ordered HgS0.5Se0.5 in I-42d, No. 122, (110) slab, 10.6 Å thick film; PBEsol+D3(BJ); ionization potential: 5.40 eV
TiSiC2 in P3m1; DFT-HSE06; calculated smallest direct gap: 1.728 eV